At the HSE06 level, a film with its surfaces parallel to the (001) planes of Al₁₂Cr (thickness ≈ 8 Å, Ga substituted for the outermost Al) shows a computed band gap of 0.00 eV.
At the PBEsol level, the (110) surface of Ni (nickel) (thickness t = 4.9 Å) shows a density of states within about 0.2 eV of the Fermi level of 2.100 states/eV per atom, a spin polarisation near the Fermi level of -84.28 % and a largest spin moment on one atom of 0.725 μB.
According to r2SCAN, LaKGeSe₄ (P2₁, No. 4) has a lattice constant a of 6.964 Å, a lattice constant b of 7.117 Å and a lattice constant c of 9.048 Å.
According to PET-OMat-S (machine-learned potential), neutral antisite S on the Se sublattice in BiKSSe (R3m, No. 160) (28-atom cell, chemical potentials of the pure elements) has a formation energy of 0.01 eV.
According to PBEsol, Mg₂SeTe (R-3m, No. 166) has a computed smallest direct gap of 1.314 eV.
At the AM05 level, the ZnZr₂C (001) surface (Cmcm, No. 63) (thickness t = 4.5 Å) shows a density of states within about 0.2 eV of the Fermi level of 0.701 states/eV per atom.
At the PBEsol level, Pb substituting for Fe (next to 4 Fe and 4 Si) in Fe3Si (Fm-3m) (1 in 24) shows a density of states within about 0.4 eV of the Fermi level of 0.840 states/eV per atom, a spin polarisation near the Fermi level of 7.47 %, a net spin moment of the cell of 37.33 μB and a largest spin moment on one atom of 2.540 μB.
At the HSE12s level, a Pd dopant on a Co site in L21 Co₂MnSi (1 in every 16 substituted) shows a density of states within about 0.4 eV of the Fermi level of 0.444 states/eV per atom, a spin polarisation near the Fermi level of -45.48 %, a net spin moment of the cell of 50.55 μB and a largest spin moment on one atom of 3.832 μB.
At the HSE06 level, a F dopant on a N site (next to 2 Nb and 3 Ta) in NbTaN₂ (P321, No. 150) (1 in every 18 substituted) (remark: doubtful: it includes the strain energy of another functional's geometry) shows a substitution energy of 2.38 eV.
At the WC level, the (10-11) surface of Y2Pd4Sn (R-3m) (11.6 Å film) shows a density of states within about 0.2 eV of the Fermi level of 0.538 states/eV per atom.
According to HSE06, a (001) film of Fe5Ni6Ge (about 10 Å thick (on the ordered crystal's own axes), with Co for the outermost Fe) has a density of states within about 0.2 eV of the Fermi level of 0.279 states/eV per atom, a spin polarisation near the Fermi level of -16.30 % and a largest spin moment on one atom of 3.334 μB.
According to MS0, a neutral vacancy on the O sublattice (6-fold site) in NbLaBa₂O₆ (I4/m, No. 87) (40-atom cell, chemical potentials of the pure elements) (remark: doubtful: it includes the strain energy of another functional's geometry) has a formation energy of 6.69 eV.
At the HSE06 level, neutral interstitial O in Cu₉Ag₂Ca (C2/m, No. 12) (36-atom cell, chemical potentials of the pure elements) (remark: doubtful: it includes the strain energy of another functional's geometry) shows a formation energy of -0.63 eV.
At the TASK level, an In dopant on a Sr site (4-fold site) in SrHfO₃ (strontium hafnate) (Cmcm, No. 63) (1 in every 8 substituted) shows a net spin moment of the cell of 0.997 μB and a largest spin moment on one atom of 0.445 μB.
According to r2SCAN+SOC, the Ga₂Pd₂YBa (11-20) surface (P-3m1, No. 164) (thickness t = 4.5 Å) has a density of states within about 0.2 eV of the Fermi level of 0.835 states/eV per atom.
At the PBEsol level, Sn₂Sc₆O (Fm-3m, No. 225) shows a formation energy of -1.12 eV/atom.